Calculated properties

1. Sr3Ir2Ga4 (C2/m), Ba_Sr defect (15-fold site), on 1 of 12 sublattice sites: HSE06 hybrid DFT substitution energy 0.35 eV
2. Sn2As2Te5 (P-3m1), S_Te defect (next to 3 As), on 1 of 20 sublattice sites: PET-MAD-S 1.6 (machine-learned potential) (remark: doubtful: it includes the strain energy of another functional's geometry) substitution energy 0.05 eV